DFT results

amorphous InGaZnO$_{4}$, O atom (bonded to 2 In and 1 Ga; 2.26 Å from the defect) at an O vacancy holding one H (charge -1; as H on metal; the missing O was bonded to 3 In; nearest metals In at 1.7 Å, In at 1.8 Å, In at 2.2 Å, Zn at 3.1 Å and In at 3.2 Å) / LAK on r2SCAN geometries (remark: such values missed their lab check; a learned potential made the glass; it may ionize in a larger cell; metals trap two of the electrons, and in HSE06 such forms are almost never as stable as charge +1) / quadrupole coupling C_Q of ¹⁷O 6.35 MHz
α-quartz GeO2 [P3121], Al migration by the interstitial mechanism, path: the lowest for long-range travel, charge +1 / HSE06 (remark: not checked against measurements) / lowest principal value of the saddle's elastic dipole less the ground state's orientation average (positive if it expands the crystal) -11.5 eV / middle principal value of the saddle's elastic dipole less the ground state's orientation average (positive if it expands the crystal) -6.1 eV / highest principal value of the saddle's elastic dipole less the ground state's orientation average (positive if it expands the crystal) -4.8 eV
F-covered HfN(100) at a coverage of 9.8 F atoms/nm², starting from the clean surface, 0.81 nm² cell / r2SCAN+rVV10 (remark: a rebuilt layer, which a real surface needn't reach; r2SCAN+rVV10's magnetism here may be an artefact) / mean Bader charge (added F bonded to 2 Hf) -0.75 e / mean F-Hf bond length (added F bonded to 2 Hf) 2.087 Å
SiCH₃ on Co/Si-terminated CoSi(100) with 6.8 preadsorbed N atoms/nm², supercell area of 1.17 nm² / RPBE//rev-vdW-DF2 (remark: the same calculation in rev-vdW-DF2 missed its lab check on clean surfaces; the surface itself rearranges; the layer rearranges into a lower form than its reference; may include a further rebuilding of the surface) / formation energy (against CH4(g), SiH4(g) and H2(g)) 0.08 eV / change in adsorption energy from the clean surface (positive if weaker) -0.13 eV
antiferrodistortive O$_{3}$SrTi, Os on the Ti site ($\mathrm{Os_{Ti}}$), charge +1, spin 3/2, about C1 symmetry, nucleus: O with 2 Ti at 1.88 to 2.03 Å and 2 Sr at 2.68 to 2.70 Å, 4.27 Å from the atom with the most spin, mean of 2 alike / HSE06 (remark: some of the distortion may be the host's own) / isotropic ¹⁷O hyperfine coupling a -0.32 MHz / axial ¹⁷O hyperfine coupling b (A∥ = a + 2b) -0.40 MHz / quadrupole coupling eQVzz/h of ¹⁷O -1.02 MHz / field-gradient asymmetry η 0.13 / net spin on the atom (in its Voronoi cell) 0.005 electrons / net p spin on the atom (in its PAW sphere) 0.004 electrons
adsorbate-free Ta(110), surface Ta atom (bonded to 10 Ta, and to Si of the adsorbate; level with the adsorbate-free surface's top heavy atom) beside reacted SiH3(NiPr2) (split into C6H14NSi (on Ta) and 3 × H (on Ta)), coverage 0.81 per nm² / PBEsol ΔSCF on r2SCAN+rVV10 geometries (remark: its lab check passed, but had no case like this; other products may be lower) / core-level Ta 4f7/2 binding energy (from the Fermi level, calibrated to one measured line) 21.67 eV / core-level Ta 4f7/2 binding-energy shift (relative to the substrate's own line) 0.10 eV
monoclinic P21/c HfO$_{2}$ co-doped with Y (6.25%) and P (6.25%) on the cation sublattice, stress-free, one quasi-random Hf28Y2P2O64 cell / r2SCAN+rVV10 / mean Born effective charge of Y 3.95 e / mean Born effective charge of Hf 5.10 e / mean Born effective charge of P 4.07 e / mean Born effective charge of O -2.48 e
Au [#225], unsupported (111) film with a thickness of 0.71 nm, made, 3 atomic layers, with 6.8 Cl atoms/nm² adsorbed in an ordered layer on the top face, 300 K, current along [10-1] / PBEsol on rescaled r2SCAN geometries (remark: not checked against measurements; the adsorbed atoms are so close that they probably repel and overlap) / ballistic conductance per width 6.39 G₀/nm / ballistic conductance per cross-sectional area 0.701 ×10¹⁵ S/m² / ratio to the bulk's ballistic conductance per area 0.763 / ratio to the bulk's conductivity (at the same constant relaxation time) 0.477 / ratio to the clean film's ballistic conductance (along the same crystal direction) 0.702